{"formula": "Cs2NaScF6", "sg": "Fm-3m", "case": "(110) surface, 6.1 Å film", "xc": "DFT-LDA", "nearest-neighbor distance averaged over all atoms [Å]": 2.170, "distance between the top and bottom atomic planes of the slab [Å]": 5.440, "minimum nearest-neighbour distance [Å]": 1.921}
{"formula": "InGaSe₂", "sg": "R3m", "case": "atomically thin sheet, 2-layer", "xc": "PBE+D3(BJ)", "nearest-neighbor distance averaged over all atoms [Å]": 2.573, "z_max − z_min of the atomic positions [Å]": 13.28, "average layer-to-layer distance [Å]": 8.152}
{"formula": "In3Ga2P4As", "sg": "Imm2", "case": "(010) surface, 6.1 Å film", "xc": "DFT (PBEsol)", "nearest-neighbor distance averaged over all atoms [Å]": 2.454, "distance between the top and bottom atomic planes of the slab [Å]": 4.620, "minimum nearest-neighbour distance [Å]": 2.358}
{"formula": "ScAlCTe", "sg": "R3m", "case": "(112̄0) slab, t_film = 15.2 Å", "xc": "DFT (PBEsol)", "nearest-neighbor distance averaged over all atoms [Å]": 2.135, "distance between the top and bottom atomic planes of the slab [Å]": 14.65, "minimum nearest-neighbour distance [Å]": 1.851}